At the PBE level, BaSrTiO4(1 0 0) [#107] (5.9 Å thick film) (remark: doubtful: it includes the strain energy of another functional's geometry) shows a surface formation energy of 0.9 J/m².

At the AM05 level, neutral V_{Cr} in TaMo2CrN4 [#187] (32-atom supercell) shows a density of states within about 0.4 eV of the Fermi energy of 0.391 states/eV per atom.

At the PBEsol level, As_{S} in Y2SSe2 [#187] (-1% biaxial strain in the (0001) plane (indexed on the ordered cell), 1 in 7) shows a cell length a of 4.281 Å, a cell length c of 8.933 Å, a mean distance between the dopant and its 3 nearest neighbours of 2.610 Å and a relative change in volume per atom of -0.219 %.

At the PBE level, AlBNP(11-20) [#156] (6.3 Å thick film) shows an ionization potential of 5.3 eV.

According to HSE06@PBE, Ga3PAs2 [#44] has a theoretical widest band gap in the vicinity of the Fermi level of 1.685 eV and a theoretical highest occupied to lowest unoccupied eigenvalue gap of 1.685 eV.

According to PBE, a neutral Cu interstitial in NbWSe3Te [P3m1] (24-atom cell, from the pure elements) (remark: doubtful: it includes the strain energy of another functional's geometry) has a formation energy E_f of 0.7 eV.

At the PBEsol level, ordered SrTe0.25Se0.75 [#221] shows a static dielectric constant of 12.

At the PBE+D3(BJ) level, a 2D sheet of InTe [#194] (3 monolayers) shows an EA of 4.2 eV.

At the PBEsol level, tetragonal CsO2(0 0 1) [#139] (7.1 Å thick film) shows a density of states within about 0.2 eV of the Fermi energy of 2.176 states/eV per atom.

According to r2SCAN, the (001) surface of tetragonal scheelite BiVO4 [I41/a] (8.7 Å film) has an average nearest-neighbor distance ⟨dNN⟩ of 1.830 Å, a distance between the top and bottom atomic planes of the slab of 7.507 Å and a minimum nearest-neighbour distance of 1.675 Å.

At the PBE level, BaCaTi2O6 [#25] shows a cell length a of 3.869 Å, a b-axis lattice constant of 7.763 Å and a cell length c of 4.374 Å.

At the PBE level, Pt5CdAs [P4/mmm] shows a cell length a of 4.024 Å, a cell length c of 7.260 Å, a theoretical density of 16.42 g cm⁻³, an average nearest-neighbor distance ⟨dNN⟩ of 2.625 Å and an avg. distance from As to its 8 NNs of 2.537 Å.

At the MACE-MPA-0 (machine-learned potential) level, KNaTaNbO6 [#25] shows a cell volume per atom of 13 Å³ per atom.

At the PBEsol level, W3GeSi5(0 0 1) [#5] (13.3 Å thick film) shows a workfunction of 4.4 eV.

According to r2SCAN+D3(BJ), a 2D sheet of In3Ga3Se2Te4 [#8] (1 monolayer) (remark: doubtful) has an ionization potential of 5.5 eV.

At the HSE06 level, ordered Ga0.25Al0.75Sb(11-20) [#160] (4.4 Å thick film) shows an EA of 3.5 eV.

According to PBEsol, neutral V_{Si} (site 2 of 2) in ordered Ge0.25Si0.75O2 [#65] (24-atom supercell) (remark: doubtful: the moment doesn't fit the electron count, so bands are partly filled on this k-mesh) has a theoretical widest band gap in the vicinity of the Fermi level of 3.941 eV and a theoretical highest occupied to lowest unoccupied eigenvalue gap of 0.000 eV.

According to PBEsol, TiNiTaCo6Al3 [#25] has a cell volume per atom of 12 Å³ per atom.

According to r2SCAN, neutral O_{i} in ordered Sn0.375Si0.125Ge0.5 [#8] (biaxially strained by -0.5% in the (11-20) plane (ordered-cell indices), supercell of 32 atoms, chemical potentials of the pure elements) (remark: doubtful: it includes the strain energy of another functional's geometry) has a formation energy E_f of -2.6 eV.

At the PBEsol level, the (11-20) surface of HfWN2 [P-6m2] (5.9 Å film) shows a density of states within about 0.2 eV of the Fermi energy of 0.669 states/eV per atom.

At the LDA level, a thin film exposing the (110) face of Au (thickness ~13 Å, Pd replacing the outermost Au atoms) (remark: doubtful) shows a density of states within about 0.2 eV of the Fermi energy of 0.439 states/eV per atom.

According to PBE, Mg_{Li} in LiH [#225] (1-in-27 replacement) (remark: doubtful) has an energy of substitution of 1.8 eV.

At the PBEsol level, chalcopyrite Ga0.5Al0.5P(1 1 0) (3.9 Å thick film) shows a surface formation energy of 0.8 J/m².

According to PBEsol, neutral V_{O} (5-fold site) in BaSrTi2O6 [#160] (40-atom supercell) (remark: doubtful: the moment doesn't fit the electron count, so bands are partly filled on this k-mesh) has a net spin magnetisation per cell of 0.667 Bohr magnetons and a maximum spin magnetic moment on a single atom of 0.070 Bohr magnetons.